DFT results

1. rutile titania, osmium replacing titanium, charge -1, spin 1/2, about C2h symmetry, nucleus: O with 3 Ti at 1.92 to 2.03 Å, 4.09 Å from the atom with the most spin, mean of 4 alike: r2SCAN on HSE06 geometries Voronoi spin population of the atom 0.001 electrons
2. α-germanium, defect pair of a silicon substitutional and a nitrogen substitutional, at the measured lattice, charge 0, spin 1/2, about Cs symmetry, nucleus: Si with 1 N at 1.80 Å and 3 Ge at 2.42 to 2.50 Å, part of the defect, 3.8 Å from the atom with the most spin: DD-PBE0 on HSE06 geometries Voronoi spin population of the atom 0.014 electrons
3. HfZrO4 (space group Pc), Ta on Hf's site next to Y on Hf's site, polar orthorhombic phase, Hf and Zr in alternate (001) planes, charge +1, spin 1/2, about C1 symmetry, nucleus: Ta with 7 O at 1.93 to 2.20 Å, part of the defect, 4.32 Å from the atom with the most spin: r2SCAN on HSE06 geometries (remark: a lower, rearranged state exists) Voronoi spin population of the atom -0.001 electrons
4. 4H-carborundum (space group P63mc), defect pair of a carbon vacancy defect and scandium replacing silicon, 4H polytype, charge 0, spin 1/2, on the hexagonal site of C and the quasi-cubic site of Si, about Cs symmetry, nucleus: Si with 4 C at 1.88 to 1.91 Å, 3.0 Å from the atom with the most spin: DD-PBE0 on HSE06 geometries Voronoi spin population of the atom 0.023 electrons
5. w-aluminium nitride, tungsten replacing aluminum, charge 0, spin 3/2, about Cs symmetry, nucleus: W with 4 N at 2.00 to 2.18 Å, part of the defect and with the most spin: DFT-HSE06 (remark: the ground state is unsure) Voronoi spin population of the atom 1.961 electrons, local s-channel spin population (PAW-sphere projection) 0.173 electrons, p-projected spin magnetization within the atom's PAW sphere 0.012 electrons, d-orbital spin population in the atom's PAW sphere 1.661 electrons, f-electron spin density integrated over the atomic PAW sphere 0.002 electrons
6. monoclinic zirconium oxide (space group P21/c), defect pair of a hydrogen interstitial and chlorine replacing oxygen, charge -1, spin 1/2, on the O site with 3 Zr at a mean 2.09 Å, about C1 symmetry, nucleus: Zr with 7 O at 2.05 to 2.28 Å, 3.17 Å from the atom with the most spin: DD-PBE0 on HSE06 geometries Voronoi spin population of the atom 0.121 electrons
7. monoclinic hafnium dioxide (space group P21/c), defect pair of tungsten replacing hafnium and lutetium replacing hafnium, charge -1, spin 1, about C1 symmetry, nucleus: Hf with 7 O at 2.04 to 2.24 Å, 3.4 Å from the atom with the most spin: DD-PBE0 on HSE06 geometries Voronoi spin population of the atom 0.004 electrons
8. cubic yttrium(III) oxide, defect pair of germanium replacing yttrium and calcium replacing yttrium, charge +1, spin 1/2, on the Y site with 6 O at a mean 2.28 Å and the Y site with 6 O at a mean 2.28 Å, about C1 symmetry, nucleus: Y with 6 O at 2.24 to 2.36 Å, 4.95 Å from the atom with the most spin: PBEsol on HSE06 geometries Voronoi spin population of the atom 0.003 electrons